Calculated properties

Task: estimate the r²SCAN+rVV10 result for a C atom (bonded to 3 H and B; C-B 1.64 Å) of intact adsorbed BMe3 on Ru(0001) with one hcp-bound O atom per four top-layer Ru atoms (2×2 periodicity) (surface concentration Γ = 0.99 nm⁻²).
Answer: shortest bond length C-H 1.10 Å, longest bond length C-H 1.13 Å and height above the adsorbate-free surface's top heavy atom 1.6 Å

Task: estimate the r²SCAN+rVV10 result for a C atom (in a molecule with no bond to the surface; bonded to 3 H and N; one of 3 alike) of intact adsorbed NMe3 on α-cristobalite SiO2(101) with 4.9 single silanols per nm² (coverage 0.61 per nm²).
Answer: shortest bond length C-H 1.09 Å, longest bond length C-H 1.10 Å, bond length C-N 1.46 Å and height above the adsorbate-free surface's top heavy atom 1.8 Å

Q: What does r²SCAN+rVV10 give for a C atom (in CH3; bonded to 3 H, and to 3 Mo of the surface; one of 2 alike) of reacted InMe3 (split into CH3In (on Mo) and 2 × CH3 (on Mo)) on adsorbate-free Mo(110) (surface concentration Γ = 0.89 nm⁻²) (remark: other products may be lower)?
A: The shortest bond length C-H is 1.11 Å, the longest bond length C-H is 1.12 Å, the shortest bond length C-Mo (to the surface) is 2.29 Å, the longest bond length C-Mo (to the surface) is 2.44 Å and the height above the adsorbate-free surface's top heavy atom is 1.8 Å.

Task: estimate the r²SCAN+rVV10 result for a C atom (bonded to 3 H and N; one of 6 alike) of intact adsorbed HfCp(NMe2)3 on adsorbate-free W(110) (surface concentration Γ = 0.88 nm⁻²).
Answer: shortest bond length C-H 1.09 Å, longest bond length C-H 1.11 Å, bond length C-N 1.47 Å and height above the adsorbate-free surface's top heavy atom 2.9 Å

Q: What does r²SCAN+rVV10 give for a C atom (bonded to 3 H and Si; one of 3 alike) of intact adsorbed SiMe3(NMe2) on bare Rh(111) (coverage 1.01 per nm²)?
A: The shortest bond length C-H is 1.09 Å, the longest bond length C-H is 1.10 Å, the bond length C-Si is 1.86 Å and the height above the adsorbate-free surface's top heavy atom is 3.1 Å.

Task: estimate the r²SCAN+rVV10 result for a C atom (in C3H12HfN3; bonded to 3 H and N) of the adsorbed product of the step N-Hf(NH2)(NEtMe)2* + NH3 → N-Hf(NH2)2(NEtMe)* + HNEtMe (earlier: Hf(NEtMe)4 binds at N-H and loses NEtMe as HNEtMe, then NH3 replaces the grafted group's NEtMe with NH2, releasing HNEtMe) on β-Si$_3$N$_4$(0001) (6.0 NH$_2$/nm², 6.0 NH/nm²) (surface concentration Γ = 0.67 nm⁻²) (remark: the product may have lower forms).
Answer: shortest bond length C-H 1.09 Å, longest bond length C-H 1.10 Å, bond length C-N 1.45 Å and height above the adsorbate-free surface's top heavy atom 2.9 Å

Task: estimate the r²SCAN+rVV10 result for a C atom (bonded to 3 H and N; one of 6 alike) of intact adsorbed HfCp(NMe2)3 on amorphous InGaZnO$_4$ with 6.9 OH groups/nm² (surface concentration Γ = 0.86 nm⁻²) (remark: one small patch, and a learned potential made the glass; the surface is metastable, as it has a lower form).
Answer: shortest bond length C-H 1.09 Å, longest bond length C-H 1.10 Å, bond length C-N 1.47 Å and height above the adsorbate-free surface's top heavy atom 2.0 Å

Task: estimate the r²SCAN+rVV10 result for a C atom (bonded to 3 H and C) of intact adsorbed BuSH on pristine TiN(100) (surface concentration Γ = 0.86 nm⁻²).
Answer: shortest bond length C-H 1.09 Å, longest bond length C-H 1.10 Å, bond length C-C 1.52 Å and height above the adsorbate-free surface's top heavy atom 3.4 Å

Task: estimate the r²SCAN+rVV10 result for a C atom (in C4H9S; bonded to 2 H and 2 C; one of 2 alike) of reacted BuSH (split into C4H9S (on Ru) and H (on Ru)) on pristine RuAl(110) (surface concentration Γ = 1.00 nm⁻²) (remark: other products may be lower).
Answer: shortest bond length C-H 1.09 Å, longest bond length C-H 1.10 Å, shortest bond length C-C 1.52 Å, longest bond length C-C 1.53 Å and height above the adsorbate-free surface's top heavy atom 3.4 Å

Q: What does r²SCAN+rVV10 give for a C atom (bonded to 3 H and C) of intact adsorbed acetic acid on adsorbate-free Ir(111) (surface concentration Γ = 0.98 nm⁻²)?
A: The shortest bond length C-H is 1.08 Å, the longest bond length C-H is 1.09 Å, the bond length C-C is 1.49 Å and the height above the adsorbate-free surface's top heavy atom is 4.5 Å.

Q: What does r²SCAN+rVV10 give for a C atom (in C13H17HfO; bonded to 3 H and O) of the adsorbed product of the step O-H* + Hf(MeCp)2Me(OMe) → O-Hf(MeCp)2(OMe)* + CH4 on hydroxylated α-Al2O3(0001), with 15.3 bridging OH per nm² (coverage 0.73 per nm²) (remark: the product may have lower forms)?
A: The shortest bond length C-H is 1.09 Å, the longest bond length C-H is 1.10 Å, the bond length C-O is 1.39 Å and the height above the adsorbate-free surface's top heavy atom is 3.0 Å.

Task: estimate the r²SCAN+rVV10 result for a C atom (in CH3Al; bonded to 3 H and Al) of the adsorbed product of the step N-H* + N-AlMe2* → (N)2AlMe* + CH4 (earlier: AlMe3 monomer binds at N-H and loses Me as CH4) on (NH$_2$ + H)/AlN(10-10) (one Al-NH$_2$ bond per top Al, one N-H bond per top N) (surface concentration Γ = 1.08 nm⁻²) (remark: the product may have lower forms).
Answer: shortest bond length C-H 1.09 Å, longest bond length C-H 1.10 Å, bond length C-Al 1.96 Å and height above the adsorbate-free surface's top heavy atom 1.7 Å